formula, space group, case, method, result
tetragonal ordered InAs0.5P0.5, P-4m2, under uniaxial strain of +1% in the [001] direction, GFN1-xTB (tight binding), "energy relative to the unstrained cell 0.314 meV/atom; uniaxial stress, positive in tension 0.375 GPa"
trigonal Ta2Nb3MoC6, P3m1, -, PBEsol, lattice constant a 3.133 Å; lattice constant c 15.30 Å; density 10.32 g/cm³; mean distance to the nearest neighbour 2.206 Å; shortest distance from Ta to its first shell of neighbours 2.201 Å; longest distance from Ta to its first shell of neighbours 2.214 Å